formula  symmetry  case  expt.  theory  remark  result
C$_{24}$H$_{22}$N$_{2}$O$_{4}$  P$\bar{1}$, #2  at p = 1.5 GPa  -  HSE06+D3(BJ)  -  calculated E$_{g}$ (direct) 2.481 eV
Mg2HgZnTe4  P3m1  -  -  M08-SO  -  calculated E$_{g}$ (direct) 2.817 eV; median energy of optical excitations 6.944 eV
AgLa$_{2}$LiO$_{2}$S$_{2}$  P$\bar{4}$m2, #115  -  -  HSE06  -  calculated E$_{g}$ (direct) 3.373 eV
CuNb13O33  C2/m  +4.5% biaxial strain in the (100) plane, other dimensions held  -  CAM-B3LYP  doubtful: the k-mesh, or the interpolation on it, may be too coarse  calculated E$_{g}$ (direct) 6.037 eV
Ag$_{2}$TeCl$_{6}$  R$\bar{3}$, #148  (11$\bar{2}$0)-plane biaxial strain: -0.5%  -  LC-ωPBE  -  calculated E$_{g}$ (direct) 8.132 eV
Sn$_{4}$SiCGe$_{4}$  P1, #1  at p = 4 GPa  -  HSE06  -  calculated E$_{g}$ (direct) 0.840 eV
SrBa2Te3  P-3m1  on the lattice of SrPb2Te3  -  MS2  -  calculated E$_{g}$ (direct) 1.936 eV
AgAlGeS4  I-4  +2% uniaxial strain along [001]  -  HSE06  -  calculated E$_{g}$ (direct) 3.421 eV; harmonic mean of the directional hole effective masses 1.364 m₀; median energy of optical excitations 6.903 eV
Bi$_{3}$Ba$_{4}$LiO$_{12}$  Im$\bar{3}$m, #229  uniaxially strained by +2% along [111], zero transverse strain  -  B3PW91  -  calculated E$_{g}$ (direct) 2.308 eV
Bi$_{2}$PbS$_{4}$  R$\bar{3}$m, #166  (0001) biaxial strain, ε$_{∥}$ = -3%, ε$_{⊥}$ = 0  -  AK13  -  calculated E$_{g}$ (direct) 1.758 eV
CdMg$_{2}$GeS$_{4}$  Cm, #8  (001)-plane biaxial strain: +3%  -  r2SCAN  -  calculated E$_{g}$ (direct) 1.222 eV
SrCaZr2O6  Pmn21  -  -  HSE06  -  calculated E$_{g}$ (direct) 5.596 eV
InAlSbAs  Pmm2  -  -  r2SCAN  -  calculated E$_{g}$ (direct) 0.560 eV
SrYCuS2Se  Cmcm  -  -  SCAN  -  calculated E$_{g}$ (direct) 1.609 eV
SrYAgSe3  Cmcm  -  -  HSE06  -  calculated E$_{g}$ (direct) 2.450 eV
Sb$_{2}$O$_{3}$  P6$_{3}$mc, #186  -  Sb2O3 (orthorhombic, Pccn): optical gap = 3.3 eV  HSE06  -  calculated E$_{g}$ (direct) 1.701 eV; harmonic mean of the directional hole effective masses 0.917 m₀
Ge$_{3}$O$_{4}$  Pbam, #55  -  -  LDA  -  calculated E$_{g}$ (direct) 1.685 eV
VNb$_{3}$O$_{10}$  P1, #1  (001)-plane biaxial strain: +0.8%  -  HSE06  -  calculated E$_{g}$ (direct) 3.521 eV
BaPdS2  Cmcm  -1% biaxial strain in the (001) plane  -  PBE0  -  calculated E$_{g}$ (direct) 2.240 eV
C$_{14}$H$_{10}$Br$_{2}$  P2$_{1}$/c, #14  at p = 0.5 GPa  -  rVV10  -  calculated E$_{g}$ (direct) 3.117 eV
Mo$_{2}$W$_{2}$SeTe$_{7}$  P3m1, #156  -  -  r2SCANh  -  calculated E$_{g}$ (direct) 0.992 eV
HfS$_{2}$I$_{2}$  P$\bar{1}$, #2  -  -  HSE06+D3  -  calculated E$_{g}$ (direct) 2.434 eV
fcc Ar  -  at p = 6 GPa  Ar (fcc, Fm-3m) at ambient pressure: band gap = 14.19 eV  rVV10  -  calculated E$_{g}$ (direct) 9.123 eV
zinc-blende CdSe  F-43m  +0.8% biaxial strain in the (110) plane  unstrained CdSe (P63mc): hole mass = 0.6 m_e (density-of-states); unstrained CdSe (zincblende, F-43m): band gap = 1.7 eV (300 K)  HSE06  -  calculated E$_{g}$ (direct) 1.426 eV; harmonic mean of the directional hole effective masses 0.283 m₀; strain energy per atom 0.812 meV/atom; average in-plane normal stress (+ tensile, − compressive) 0.637 GPa